Calculated properties

With r²SCAN+rVV10, we obtain for a wurtzite-phase Al0.67Sc0.33N(0001) layer between two platinum (111) contacts held at the same potential (8 cation planes thick, ordered alloy with zigzag chains of the rarer cation, fcc Pt strained to fit the film, abrupt single-domain model, with 1/3 H added for each outermost cation at its top interface, polarized away from the top interface) (remark: not checked against measurements) a Pz(film center)/Pz(bulk) of 102 %. With r²SCAN+rVV10, we obtain for the Mo/o-Hf0.5Zr0.5O2/Mo stack in short circuit ((001)-oriented Pca2_1 film, (110)-oriented metal) (monodomain layer 8 cation planes thick, ordered cation sublattice, abrupt junctions, bcc Mo strained to be commensurate with the layer, P measured from cubic fluorite, O-rich upper interface (1/2 extra per outermost cation), polarized toward it) (remark: not checked against measurements) a Pz(film center)/Pz(bulk) of 99 %.